DFT results

## gas-phase ligand exchange Pt(MeCp)(CH3)3 + BCl3 → Pt(MeCp)(CH3)2Cl + BCl2CH3
ωB97X-D3(BJ) results
internuclear separation of the reacting Pt–C bond in the first reactant: 2.05 Å
Mayer bond order of the reacting Pt-C bond in the first reactant: 0.95
Hirshfeld stockholder charge of the first reactant's platinum atom: 0.49 e
length of the boron–chlorine bond that reacts in the second reactant: 1.74 Å
Mayer bond order of the second reactant's reacting boron–chlorine bond: 1.33
Hirshfeld charge of the boron atom in the second reactant: 0.16 e

## an intermediate of the gas-phase ligand exchange Pt(MeCp)(CH3)3 + AlCl3 → Pt(CH3)3Cl + Al(MeCp)Cl2, singlet, with both the old and the new bonds
ωB97X-D3(BJ) results
Pt-C internuclear distance for the bond broken in going from reactants to products: 2.58 Å
Pt-C Mayer bond order (bond broken by the reaction): 0.44
Al-Cl internuclear distance for the bond broken in going from reactants to products: 2.19 Å
Al-Cl Mayer bond order (bond broken by the reaction): 0.92
r_Pt–Cl (bond formed during the reaction): 2.54 Å
Mayer bond order of the new Pt–Cl bond made by the reaction: 0.28

## gas-phase ligand exchange Pt(MeCp)(CH3)3 + AlCl3 → Pt(MeCp)(CH3)2Cl + Al(CH3)Cl2
ωB97X-D3(BJ) results
internuclear separation of the reacting Pt–C bond in the first reactant: 2.05 Å
Mayer bond order of the reacting Pt-C bond in the first reactant: 0.95
Hirshfeld stockholder charge of the first reactant's platinum atom: 0.49 e
length of the aluminum–chlorine bond that reacts in the second reactant: 2.07 Å
Mayer bond order of the second reactant's reacting aluminum–chlorine bond: 1.27
Hirshfeld charge of the aluminum atom in the second reactant: 0.54 e

## transition state of the gas-phase insertion Pt(CH3)2(cod) + SiCl2 → Pt(SiCl2CH3)(CH3)(cod), singlet path; cod: 1,5-cyclooctadiene
ωB97X-D3(BJ) results
d(Pt–C) of the breaking bond: 2.30 Å
MBO of the breaking Pt–C bond: 0.63
r(Pt–Si) for the bond being formed: 2.27 Å
BO_Mayer(Pt–Si) of the forming bond: 0.82
r(Si–C) for the bond being formed: 2.49 Å
BO_Mayer(Si–C) of the forming bond: 0.42

## the transition state of the gas-phase silylation Pt(MeCp)(CH3)3 + Si2H6 → Pt(MeCp)(SiH3)(CH3)2 + SiH3CH3, singlet path
ωB97X-D3(BJ) results
d(Pt–C) of the breaking bond: 2.22 Å
MBO of the breaking Pt–C bond: 0.64
breaking-bond distance r(Si–Si): 2.75 Å
Mayer bond order of the breaking Si-Si bond: 0.39
r(Pt–Si) for the bond being formed: 2.46 Å
BO_Mayer(Pt–Si) of the forming bond: 0.61

## Pt(CH₂CHCH₂)Cl···SiH₂ClCH₂CHCH₂ product complex formed by gas-phase ligand exchange between Pt(CH₂CHCH₂)₂ and SiH₂Cl₂, spin multiplicity 1
ωB97X-D3(BJ) results
Pt-C internuclear distance for the bond broken in going from reactants to products: 2.19 Å
Pt-C Mayer bond order (bond broken by the reaction): 1.05
Si-Cl internuclear distance for the bond broken in going from reactants to products: 3.93 Å
Si-Cl Mayer bond order (bond broken by the reaction): 0.00
r_Pt–Cl (bond formed during the reaction): 2.33 Å
Mayer bond order of the new Pt–Cl bond made by the reaction: 0.76

## gas-phase protolysis Pt(MeCp)(CH3)3 + N2H4 → Pt(NH2NH)(MeCp)(CH3)2 + CH4
ωB97X-D3(BJ) results
internuclear separation of the reacting Pt–C bond in the first reactant: 2.05 Å
Mayer bond order of the reacting Pt-C bond in the first reactant: 0.95
Hirshfeld stockholder charge of the first reactant's platinum atom: 0.49 e
length of the hydrogen–nitrogen bond that reacts in the second reactant: 1.02 Å
Mayer bond order of the second reactant's reacting hydrogen–nitrogen bond: 0.99

## transition state of the gas-phase ligand exchange Pt(MeCp)(CH3)3 + AlH3 → PtH(MeCp)(CH3)2 + AlH2(CH3), step 1 of 2 along the singlet reaction coordinate
ωB97X-D3(BJ) results
Pt-C internuclear distance for the bond broken in going from reactants to products: 2.12 Å
Pt-C Mayer bond order (bond broken by the reaction): 0.78
Al-H internuclear distance for the bond broken in going from reactants to products: 1.59 Å
Al-H Mayer bond order (bond broken by the reaction): 0.78
r_Pt–H (bond formed during the reaction): 2.39 Å
Mayer bond order of the new Pt–H bond made by the reaction: 0.12

## transition state of the gas-phase insertion Pt(CH3)3Cp + SiH2 → Pt(SiH2CH3)(CH3)2Cp, on the singlet potential energy surface
ωB97X-D3(BJ) results
d(Pt–C) of the breaking bond: 2.09 Å
MBO of the breaking Pt–C bond: 0.86
r(Pt–Si) for the bond being formed: 2.61 Å
BO_Mayer(Pt–Si) of the forming bond: 0.49
r(Si–C) for the bond being formed: 2.65 Å
BO_Mayer(Si–C) of the forming bond: 0.20

## reactant complex of the gas-phase ligand exchange Pt(MeCp)(CH3)3 + Al(CH3)2Cl → Pt(MeCp)(CH3)2Cl + Al(CH3)3, spin multiplicity 1
ωB97X-D3(BJ) results
Pt-C internuclear distance for the bond broken in going from reactants to products: 2.08 Å
Pt-C Mayer bond order (bond broken by the reaction): 0.94
Al-Cl internuclear distance for the bond broken in going from reactants to products: 2.18 Å
Al-Cl Mayer bond order (bond broken by the reaction): 0.97
r_Pt–Cl (bond formed during the reaction): 4.04 Å
Mayer bond order of the new Pt–Cl bond made by the reaction: 0.00

## reactant complex of the gas-phase ligand exchange Pt(MeCp)(CH3)3 + AlH3 → PtH(MeCp)(CH3)2 + AlH2(CH3), spin multiplicity 1
ωB97X-D3(BJ) results
Pt-C internuclear distance for the bond broken in going from reactants to products: 2.03 Å
Pt-C Mayer bond order (bond broken by the reaction): 0.99
Al-H internuclear distance for the bond broken in going from reactants to products: 1.69 Å
Al-H Mayer bond order (bond broken by the reaction): 0.47
r_Pt–H (bond formed during the reaction): 1.72 Å
Mayer bond order of the new Pt–H bond made by the reaction: 0.44